Calculated properties

| formula | space group | system | method | closest platinum–antimony distance, charge state 0 [Å] | displacement of Pt from the lattice site in charge state 0 [Å] | closest platinum–antimony distance, charge state -1 [Å] | displacement of Pt from the lattice site in charge state -1 [Å] | closest platinum–antimony distance, charge state -2 [Å] | displacement of Pt from the lattice site in charge state -2 [Å] |
|---|---|---|---|---|---|---|---|---|---|
| GaAlSb2 | P-4m2 | Pt on Al's site, an ordered alloy | DD-RSH-CAM | 2.57 | 0.13 | 2.56 | 0.07 | 2.57 | 0.07 |